## CdPtF6 (R-3m, No. 166)
PBE0@PBE results
calculated bandgap: 5.40 eV

## α-NaAlO2, +1.2% biaxial strain in the (0001) plane
PBE results
effective mass of electrons: 0.37 m_0